DFT results

r²SCAN gives B12 K1 Sm1(211) surface (space group Fm-3m) a surface energy per unit area of 2.3 J/m^2.
r²SCAN gives N1 Os2 Zr4(311) surface (space group Fd-3m) a surface energy per unit area of 2.4 J/m^2.
r²SCAN gives Ba3 O8 Ti3(001) surface (space group C2/m) a surface energy per unit area of 0.9 J/m^2.
r²SCAN gives the (412) surface of SrPtSi (space group P213) a surface energy per unit area of 1.2 J/m^2.
r²SCAN gives In1 Th2(110) surface (space group I4/mcm) a surface energy per unit area of 1.3 J/m^2.
r²SCAN gives the (013) surface of Fe2CuGe2 (space group Pmma) a surface energy per unit area of 1.5 J/m^2.
r²SCAN predicts that Ca1 Gd4 O7(01-1) surface (space group P-1) has a surface energy per unit area of 0.9 J/m^2.
r²SCAN predicts that the (111) surface of Ba(BF4)F (space group P21/m) has a surface energy per unit area of 0.3 J/m^2.
r²SCAN+rVV10 gives N2 W1 Y1(012) surface (space group Pnma) a surface energy per unit area of 2.1 J/m^2.
r²SCAN+rVV10 gives chalcopyrite CuAlS2(110) surface a surface energy per unit area of 0.8 J/m^2.
r²SCAN gives Au1 Ru2 Sc3(10-13) surface (space group P-3m1) a surface energy per unit area of 1.9 J/m^2.
r²SCAN+rVV10 predicts that O2 Sr1 Y2(105) surface (space group I4/mmm) has a surface energy per unit area of 0.8 J/m^2.
r²SCAN predicts that Li4 Mn1 Se7 Sn2(110) surface (space group Cc) has a surface energy per unit area of 0.3 J/m^2.
r²SCAN+rVV10 gives the (100) face of kyawthuite (BiSbO4) (space group C2/c) a surface energy per unit area of 1.0 J/m^2.
r²SCAN gives Pt2 Rh5(105) surface (space group I4/mmm) a surface energy per unit area of 2.2 J/m^2.
r²SCAN gives the (10-10) surface of Sr3NiOs2O9 (space group P-3m1) (remark: may be polar) a surface energy per unit area of 1.4 J/m^2.
r²SCAN gives Lu1 Ni5(21-31) surface (space group P6/mmm) a surface energy per unit area of 2.2 J/m^2.
r²SCAN predicts that Co4 Ga3 Ti1(100) surface (space group I4/mmm) has a surface energy per unit area of 1.8 J/m^2.
r²SCAN predicts that Ca1 Ir1 O6 Sr3(21-31) surface (space group R-3c) (remark: may be polar) has a surface energy per unit area of 1.2 J/m^2.
r²SCAN predicts that Co1 Sn2(100) surface (space group I4/mcm) has a surface energy per unit area of 0.8 J/m^2.
r²SCAN gives L21 Ni2HfAl(211) surface (spin polarization neglected) a surface energy per unit area of 2.2 J/m^2.
r²SCAN gives Nd1 Pd2 Sn2(100) surface (space group P4/nmm) a surface energy per unit area of 1.0 J/m^2.
r²SCAN predicts that Bi2 Ga1 La1(11-21) surface (space group P6/mmm) has a surface energy per unit area of 0.7 J/m^2.
r²SCAN gives the (101) surface of Ba6PtAg (space group C2) a surface energy per unit area of 0.4 J/m^2.
r²SCAN gives As1 Ge1 Sc2(010) surface (space group Cmcm) a surface energy per unit area of 0.8 J/m^2.
r²SCAN gives Li4 O8 Sn3(0001) surface (space group R-3m) (remark: may be polar) a surface energy per unit area of 0.9 J/m^2.
r²SCAN+U gives orthorhombic perovskite TbFeO3(100) surface a surface energy per unit area of 1.4 J/m^2.
r²SCAN+rVV10 predicts that the (10-10) surface of hexagonal BaTiS3 (space group P63/mmc) has a surface energy per unit area of 0.5 J/m^2.
r²SCAN gives the (100) surface of Ca3Ga3Sn2O12 (space group Ia-3d) a surface energy per unit area of 1.3 J/m^2.
r²SCAN gives G-La2Si2O7(102) surface a surface energy per unit area of 1.0 J/m^2.
r²SCAN+rVV10 predicts that Pt7 Rh2(310) surface (space group C2/m) has a surface energy per unit area of 2.2 J/m^2.
r²SCAN predicts that O4 Pb3(100) surface (space group Pbam) has a surface energy per unit area of 0.3 J/m^2.